Calculated properties

[r2SCAN+rVV10] 2L-PtS2: out-of-plane interlayer stiffness = 41.6 GPa/nm, tangential stiffness = 39.8 GPa/nm, vertical separation Δz from the lower layer's top atom to the upper layer's bottom atom = 2.74 Å
[r2SCAN+rVV10] ZrNBr bilayer (space group No. 59) (remark: this method failed a lab check: normal stiffness): out-of-plane interlayer stiffness = 36.5 GPa/nm
[r2SCAN+rVV10] 2L-ZrTeSe4: out-of-plane interlayer stiffness = 50.3 GPa/nm, tangential stiffness = 14.5 GPa/nm, vertical separation Δz from the lower layer's top atom to the upper layer's bottom atom = 2.99 Å
[r2SCAN+rVV10] bilayer Nb3TeI7 (remark: this method failed a lab check: normal stiffness): out-of-plane interlayer stiffness = 45.3 GPa/nm